First-principles data

tetragonal Al2Mo3 (P4/mbm, no. 127) (external pressure of 10 GPa) was studied in PBEsol, where its cell volume per atom equals 14 Å³/atom. Within HISS, orthorhombic AlAu2Mn (Pmmm, no. 47) (same cell size and shape as MnAu2Ga) is found to have a density of states N(E) averaged over approximately EF ± 0.4 eV of 0.263 states/eV per atom and a highest spin moment of any atom of 4.465 μ_B. Within PBEsol+DMFT, Hf3TiP4 (P-6m2) is found to have a largest long-lived d-shell local moment in the paramagnetic state of 0.095 μ_B, a maximum equal-time d-shell moment of 1.601 μ_B and a QP mass enhancement of 1.067. Within r²SCAN+D3(BJ), CSe2 (P42/mnm) (at 4 GPa) is found to have a cell volume per atom of 23 Å³/atom. Within SevenNet-0 (machine-learned potential), monoclinic FeOSn2Ti5 (Cm, no. 8) is found to have a cell volume per atom of 16 Å³/atom. Au7Ge (Fm-3m) was studied in PBEsol, where its B0 equals 155 GPa. HfPdMnGa (F-43m) was studied in HSE06, where its theoretical bandgap equals 0.0 eV. Within r²SCAN+D3(BJ), rhombohedral BrNTi (R-3m, no. 166) is found to have a theoretical bandgap of 0.8 eV. Within PET-OMAD-S (machine-learned potential), rhombohedral Ga5In2 (R-3m, no. 166) is found to have a lowest optical phonon frequency at Γ (imaginary shown as negative) of 46.22 1/cm. Within PBEsol, orthorhombic AlAsB3P3 (Pmm2, no. 25) is found to have a density of states N(E) averaged over approximately EF ± 0.2 eV of 0.101 states/eV per atom, a G_VRH of 83.44 GPa, an isotropic Young's modulus in the Voigt–Reuss–Hill (VRH) scheme of 206.5 GPa, a polycrystalline Poisson's ratio ν (Hill average) of 0.237, an empirical-model Hv of 12.60 GPa and a longitudinal acoustic velocity (polycrystalline average) of 8.470 km/s. Within HSE06+D3, tetragonal I4Te (I4_1/amd, no. 141) (-1.2% (001) biaxial strain) is found to have an a of 17.14 angstrom, a unit-cell edge length c of 12.00 angstrom, a mass per unit volume of 4.785 g/cm³, an average nearest-neighbor distance ⟨dNN⟩ of 2.846 angstrom, a shortest Te–X distance (X in the first shell) of 2.750 angstrom and a first-shell Te bond distance (max.) of 2.755 angstrom. When unstrained I4Te (phase not stated) is measured, the density is 5.05 g/cm³ (288 K). hexagonal RbTe (P-62m, no. 189) was studied in r²SCAN, where its effective mass of electrons equals 0.30 mₑ.